Compound, Theory, Cr-Cl distance (reacting bond in the first reactant) [Å], Cr-Cl Mayer bond order (reacting bond in the first reactant), Hirshfeld charge on the Cr in the first reactant [e], Si-I distance (reacting bond in the second reactant) [Å], Si-I Mayer bond order (reacting bond in the second reactant), Hirshfeld charge on the Si in the second reactant [e]
gas-phase ligand-exchange reaction CrO2Cl2 + SiH2I2 → CrO2ClI + SiH2ClI, ωB97X-D3(BJ), 2.11, 1.05, 0.70, 2.41, 1.18, 0.24